DFT results

monoclinic Sr2Ca3Ir2 [C2/m, No. 12] / DFT (PBEsol) / volume per atom 28.1 Å³ per atom
cubic sodium metatantalate / PET-OMat-S (machine-learned potential) / GH 109.1 GPa / Young's modulus (Voigt–Reuss–Hill average) 275.5 GPa / c11 435.6 GPa / c12 71.68 GPa / c44 76.51 GPa / VRH Poisson's ratio 0.262
trigonal Au4In3Sn2Sb [P3m1, No. 156] / r2SCAN meta-GGA / formation energy per atom -0.18 eV atom⁻¹
hexagonal Mo4AgGeC2 [P-6m2, No. 187] / HSE06 hybrid DFT / volume per atom 13.5 Å³ per atom
Mg3La3NiPd2 [P-62m], +2% biaxial strain in the (10-10) plane / r2SCAN meta-GGA / cell length c 4.215 angstrom / density 5.883 g/cm³ / mean nearest-neighbor separation 2.909 angstrom / shortest La–neighbor distance in the first coordination shell 3.067 angstrom / maximum distance from La to its first-shell neighbors 3.492 angstrom / out-of-plane strain normal to (10-10) -2.437 %
cubic HfFe4Ag [F-43m, No. 216] / HSE06 hybrid DFT / c44 82.22 GPa / maximum site-projected spin moment 2.998 Bohr magnetons / VRH Poisson's ratio 0.253 / longitudinal wave speed cL in a polycrystal 4.836 km s⁻¹ / polycrystalline transverse sound velocity 2.779 km s⁻¹ / ΘD (elastic) 374.0 K
rhombohedral Sc4CoPd2Zn [R-3m, No. 166] / r2SCAN meta-GGA / c33 166.8 GPa / c44 45.63 GPa / VRH Poisson's ratio 0.326 / longitudinal wave speed cL in a polycrystal 5.211 km s⁻¹ / polycrystalline transverse sound velocity 2.647 km s⁻¹ / ΘD (elastic) 341.4 K
C3H6N8O [P21/c], at 2 GPa / r2SCANh / theoretical band-gap energy 4.01 eV
C2As2F12N2Te4 [P21/c], at 2 GPa / rVV10 (remark: doubtful) / directionally averaged hole effective mass (harmonic mean) 2.184 m_e
tetragonal Nb5Mo4Fe [P4/mmm, No. 123] / r2SCAN meta-GGA / DOS within ~0.2 eV of EF 0.698 states/eV per atom / spin polarisation of the electronic states near the Fermi level 9.21 % / maximum site-projected spin moment 2.165 Bohr magnetons
tetragonal MgCu2PbSe4 [I-4, No. 82] / PET-OMAD-S (machine-learned potential) / formation energy per atom -0.41 eV atom⁻¹
triclinic C6H5ClN2 [P-1, No. 2] / r2SCAN+D3(BJ) (remark: without LO-TO splitting) / highest optical phonon frequency at Γ 3238 1/cm